Computed values

r2SCAN+U, Reuss's bound at 300 K gives Al1 Cr1 O6 W1 in P4$_2$nm a bulk modulus at 300 K (Reuss average, r2SCAN+U) of 227.3 GPa.
r2SCAN+U, Reuss's bound at 300 K gives B2 Ge1 Ni1 O6 in R-3 a bulk modulus at 300 K (Reuss average, r2SCAN+U) of 176 GPa.
r2SCAN+U, Reuss's bound at 300 K predicts that MnV2O7 in P63/m has a bulk modulus at 300 K (Reuss average, r2SCAN+U) of 32 GPa.